* AlGa5P6 (space group P31m): WC (remark: doubtful: it includes the strain energy of another functional's geometry) mixing energy relative to GaP and AlP in the P63mc structure 1.343 meV/atom
* Al5GaP6 (space group P31m): HSE06+D3(BJ) (remark: doubtful: it includes the strain energy of another functional's geometry) mixing energy relative to GaP and AlP in the P63mc structure 1.619 meV/atom
* Al2GaP3 (space group Cmc21): PBE mixing energy relative to GaP and AlP in the P63mc structure 2.527 meV/atom